Simulation summary

Zr2CoGe2 in C2/m, (010) surface, 3.9 Å film / HSE06 hybrid DFT / work function 4.3 eV
Ga (elemental gallium), (010) slab, approx. thickness 12 Å, Al instead of the outermost Ga / HSE06 hybrid DFT / work function 4.4 eV
YbCuSb2, (100) film, about 13 Å thick, with Lu for the outermost Yb / DFT-LDA / work function 4.4 eV
CoNiCu3, (11-20) film, about 7 Å thick, with Pt for the outermost Co / r2SCAN meta-GGA / work function 4.5 eV
Al3Ga2IrSc3, (10-10) slab, thickness t ≈ 12 Å (ordered-cell indices), Si substitution at the outermost Ga sites / DFT (PBEsol) / work function 3.4 eV
orthorhombic PtBi2 (platinum dibismuthide) in Pnnm, #58, (001)-oriented surface, 10.4 Å thin film / vdW-DF-cx / work function 4.3 eV
tetragonal AlCo2Ni(100) surface in I-4m2, #119, 7.3 Å thin film / DFT (PBEsol) / work function 4.8 eV
rhombohedral Ba2Ga6PdPt(11-20) surface in R-3m, #166, 9.8 Å thin film / HSE06 hybrid DFT (remark: doubtful: the cells may differ in a second way, such as a distortion that only some of them made, so their differences needn't come from the stated change) / work function 3.8 eV